DFT results

[r2SCAN] YNi2Cu4 [I4/mmm]: absorption of a small sphere in water (400 to 700 nm) = 18 μm²/μm³, absorption of a small sphere in water (700 to 1350 nm) = 4.7 μm²/μm³
[r2SCAN] Mg2Ir3Sn [P-3m1, #164]: absorption of a small sphere in water (400 to 700 nm) = 18 μm²/μm³, absorption of a small sphere in water (700 to 1350 nm) = 7.5 μm²/μm³